At the DFT (r2SCAN) level, a cubic Mg6Bi2PN(111) slab (Fm-3m, #225) (half a plane of P termination above Bi) shows an outer atoms move out from slab middle (P) of 0.22 Å.